(001) MnAlF5 surface in Cmcm, terminated by a half layer of Mn over 2 F | r2SCAN+U | moment within spheres of topmost atoms (Mn): 4.09 μB
Fe3Ni in R-3m, (10-11) surface, ending in half a plane of FeNi over 2 Fe | r²SCAN | moment within spheres of topmost atoms (Fe): 3.06 μB | moment within spheres of topmost atoms (Ni): 0.85 μB
(11-1) MgNbF6 surface in C2/m, terminated by a half layer of F over F | r²SCAN | moment within spheres of topmost atoms (Nb): 0.43 μB
(001) CaMnSi surface in P4/nmm, terminated by Ca over Si | r²SCAN | moment within spheres of topmost atoms (Mn): 3.73 μB
BiSc2IrO8 in Cmmm, (100) surface, ending in O over O | r²SCAN | moment within spheres of topmost atoms (Ir): 0.38 μB
Ti6AuGa in Pm-3, (110) surface, ending in half a plane of Ti over 2 Ti and AuGa | r²SCAN | moment within spheres of topmost atoms (Ti): 0.93 μB
(100) GdScS3 surface in Pnma, terminated by 2 S over Gd | r²SCAN | moment within spheres of topmost atoms (Gd): 6.95 μB
(010) Co2(SeO3)F2 surface in Pnma, terminated by F over Co | r2SCAN+U | moment within spheres of topmost atoms (Co): 2.55 μB
(210) Zr4Fe4Si7 surface in I4/mmm, terminated by ZrSi2 over Si | r²SCAN | moment within spheres of topmost atoms (Fe): 2.36 μB
(101) Ba2Nd2Cu2Ti2O11 surface in P4/mmm, terminated by a half layer of Nd over CuO2 | r²SCAN (remark: 4f moments left out) | moment within spheres of topmost atoms (Cu): 0.53 μB
SmCrB4 in Pbam, (211) surface, ending in 2 B over SmCrB2 | r²SCAN (remark: 4f moments left out) | moment within spheres of topmost atoms (Cr): 2.41 μB
(40-1) NiV2S4 surface in C2/m, terminated by a half layer of NiS2 over V | r²SCAN | moment within spheres of topmost atoms (Ni): 0.95 μB | moment within spheres of topmost atoms (V): 1.33 μB
VFe in Pm-3m, (111) surface, ending in half a plane of V over Fe | r²SCAN | moment within spheres of topmost atoms (V): 2.19 μB | moment within spheres of topmost atoms (Fe): 2.55 μB
(10-14) SrMn(SO4)2 surface in R-3, terminated by O over O and O | r2SCAN+U | moment within spheres of topmost atoms (Mn): 4.21 μB
(201) Li2FeBr4 surface in Cmmm, terminated by Br over Li2FeBr2 | r2SCAN+U | moment within spheres of topmost atoms (Fe): 3.62 μB
NdNiB5O10 in P21/c, (010) surface, ending in half a plane of O over 2 B (out of NiB2O2), O, BO (out of BO2), O (out of BO2), NiO2 (out of NiB2O2), O, half a plane of O, NdB2, O, O, O, O, NdB2, 2 O, O, NiB2O2, O, BO2 and BO2 | r2SCAN+U (remark: 4f moments left out) | moment within spheres of topmost atoms (Ni): 1.66 μB
MgZnRhO4 in Imma, (101) surface, ending in half a plane of Mg over Zn | r²SCAN | moment within spheres of topmost atoms (Rh): 0.42 μB
(100) LaCrOS2 surface in Pnma, terminated by S over Cr | r²SCAN | moment within spheres of topmost atoms (Cr): 2.76 μB
(100) FeMo3S4 surface in P-1, terminated by Fe over S | r²SCAN | moment within spheres of topmost atoms (Fe): 3.06 μB
YbVO4 in I41/amd, (110) surface, ending in half a plane of O over half a plane of YbV, half a plane of O and 2 O | r²SCAN | moment within spheres of topmost atoms (Yb): 0.91 μB
(112) ScMn2BC surface in Cmcm, terminated by Mn over B | r²SCAN | moment within spheres of topmost atoms (Mn): 2.96 μB
Zn3MnSe4 in I-42m, (001) surface, ending in half a plane of Zn over 2 Se | r²SCAN | moment within spheres of topmost atoms (Mn): 4.29 μB
FeCoSn4 in I422, (110) surface, ending in half a plane of Sn over Sn and FeCo | r²SCAN | moment within spheres of topmost atoms (Fe): 2.77 μB | moment within spheres of topmost atoms (Co): 1.32 μB
Ca2FeSbO6 in P21/c, (010) surface, ending in 2 O over Ca | r2SCAN+U | moment within spheres of topmost atoms (Fe): 3.67 μB